free-standing HfO₂ slab (parent phase: polar orthorhombic Pca21, orientation: (101), cation layers: 8), polar axis c, with 4 H2O taken up on each face per 36 Å² cell by r2SCAN+rVV10 (remark: not checked against measurements; it may have no barrier to the lower form; only metastable) → projection of the mid-slab polar displacement onto its bulk direction, normalized by the bulk magnitude 55 %, in-plane polar displacement of cations relative to anions at the film centre (magnitude) 0.158 Å, polar displacement of cations relative to anions at the film center, toward the positive surface 0.066 Å
free-standing Hf₀.₅Zr₀.₅O₂ slab (parent phase: polar orthorhombic Pca21, orientation: (001), cation layers: 6), polar axis c, Hf and Zr in alternate planes, 1×2 cell, with 2 × (OH⁻ added on the positive face and H⁺ added on the negative face) per 53 Å² cell by r2SCAN+rVV10 (remark: not checked against measurements) → projection of the mid-slab polar displacement onto its bulk direction, normalized by the bulk magnitude 108 %, in-plane polar displacement of cations relative to anions at the film centre (magnitude) 0.013 Å, polar displacement of cations relative to anions at the film center, toward the positive surface 0.312 Å
a free-standing (010) film of 6 cation layers cut from polar orthorhombic (Pca21) ZrO2, polar axis c, with 1 H2O taken up on each face per 27 Å² cell by r2SCAN+rVV10 (remark: not checked against measurements) → projection of the mid-slab polar displacement onto its bulk direction, normalized by the bulk magnitude 111 %, in-plane polar displacement of cations relative to anions at the film centre (magnitude) 0.320 Å, magnitude of the out-of-plane cation–anion polar displacement at the film center 0.000 Å